[HSE03] YAgSe2 in #19, (001) slab, 20.4 Å slab: ionization energy = 6.3 eV
[r2SCAN meta-GGA] Pb2HfRuO6 in #87, (100) slab, 5.6 Å slab (remark: doubtful: the run may have ended in a false, metastable or unconverged electronic or spin state): ionization energy = 4.8 eV
[r2SCAN meta-GGA] SrCuSb in P63/mmc, (11-20) surface, 4.5 Å film: ionization energy = 3.9 eV
[HISS] KCuCl2, (11-20)-oriented film, roughly 10 angstroms thick, using the ordered phase's crystallographic axes, outermost potassium atoms replaced by sodium: ionization energy = 7.4 eV
[r2SCAN+SOC] antifluorite dirubidium oxide in #225, (110) slab, 4.7 Å slab: ionization energy = 2.0 eV
[DFT-LDA] NaLi4NBr2 in #166, (11-20) slab, 3.8 Å slab: ionization energy = 3.5 eV
[HSE06 hybrid DFT] Cd2HgSe2Te in #156, (11-20) slab, 4.4 Å slab: ionization energy = 6.0 eV
[r2SCAN+rVV10] scandium tribromide (ScBr3), nanosheet: ionization energy = 7.7 eV
[r2SCAN+D3(BJ)-ATM] CuTa2O6 in P-1, (001) surface, 5.9 Å film (remark: not the ground state): ionization energy = 5.5 eV
[DFT-LDA] Cd4ZnSTe4 in #160, (11-20) slab, 8.9 Å slab: ionization energy = 5.5 eV
[HISS] MgTi3O6 in #148, (11-20) slab, 10.3 Å slab: ionization energy = 5.2 eV
[DFT (PBEsol)] Cd3S2Te in Imm2, (100) surface, 8.5 Å film: ionization energy = 5.7 eV
[PBEsol+D3(BJ)] HgGeSe in #31, (100) slab, 11.6 Å slab: ionization energy = 4.6 eV
[DFT-LDA] SrCa2Te3 in #164, (11-20) slab, 13.6 Å slab: ionization energy = 4.3 eV
[HSE06 hybrid DFT] silicon (Si) in #11, (010) slab, hydrogen-terminated film, 9.6 Å thick: ionization energy = 5.3 eV
[HSE12] SrSeO3 in P21/m, (100) surface, 4.2 Å film: ionization energy = 6.7 eV
[BEEF-vdW] LaCoC2 in #38, (110) slab, 11.8 Å slab: ionization energy = 3.3 eV
[HSE06 hybrid DFT] ScBi2AlO6 in #14, (010) slab, 11.2 Å slab: ionization energy = 6.1 eV
[r2SCAN+rVV10] CrAlF6 in R-3, (11-20) surface, 7.4 Å film: ionization energy = 8.4 eV
[r2SCAN meta-GGA] K2TeBr4I2 in #12, (001) slab, 6.4 Å slab: ionization energy = 6.2 eV
[DFT (PBEsol)] MgMnBi2S4Cl2 in #12, (010) slab, 7.7 Å slab (remark: not the ground state): ionization energy = 5.0 eV
[HISS+SOC] CdZn4Te5 in I-4, (100) surface, 9.7 Å film: ionization energy = 5.9 eV
[optPBE-vdW] CdZn4O5 in #82, (100) slab, 14.7 Å slab: ionization energy = 6.1 eV
[HSEsol] Zn2GeTe4 in #121, (101) slab, 10.6 Å slab: ionization energy = 5.7 eV
[HSE06 hybrid DFT] BaCuAs in #198, (001) slab, 6.6 Å slab: ionization energy = 3.1 eV
[DFT (PBEsol)] Cd4ZnSeTe4 in #8, (010) slab, 6.7 Å slab: ionization energy = 5.3 eV
[r2SCAN meta-GGA] uranium nitride chloride (UNCl) in #129, (100) slab, 3.8 Å slab: ionization energy = 4.2 eV
[r2SCAN+rVV10] Tl2ZrBr6 in #148, nanosheet, 1-layer-thick film: ionization energy = 7.0 eV
[r2SCAN meta-GGA] SnHg3S4 in #121, (100) slab, 12.0 Å slab: ionization energy = 5.1 eV
[DFT (PBEsol)] In2AlAs3 in #44, (010) slab, 12.6 Å slab: ionization energy = 5.0 eV
[HSE06 hybrid DFT] CdZn4S3Se2 in #119, (100) slab, 5.9 Å slab: ionization energy = 6.0 eV
[DFT (PBEsol)] MgZnO2 in #33, (100) slab, 11.3 Å slab: ionization energy = 5.6 eV